First-principles data

Task: estimate the r2SCAN+rVV10 with PBEsol's Born charges and ε∞ result for perovskite SrTiO3 ((001) film at +1% biaxial strain, space group Ima2, pseudocubic axes a ≤ b, single domain at 0 K and fixed strain) (remark: this method missed its lab check; the cell is polar, so this may be a frozen ferroelectric's response; omits the quantum motion that keeps real SrTiO3 non-polar).
Answer: out-of-plane dielectric constant between fields of ±1 MV/cm 150, electric-field-induced polarisation normal to the film plane at 1 MV/cm 13.20 μC cm⁻² and energy-storage density W at 1 MV/cm normal to the film 5.73 J/cm³

Task: estimate the rev-vdW-DF2 result for (2,4-dimethylpentadienyl)(ethylcyclopentadienyl)ruthenium adsorbed on bare β-Mo2N(001) (non-dissociative adsorption, θ = 0.69 nm⁻²) (remark: the same calculation in r2SCAN+rVV10 missed its lab check; partly dissociated, with a bond stretched by over 18%; the surface is metastable, as it has a lower form).
Answer: energy of adsorption, negative when adsorption is favorable -2.74 eV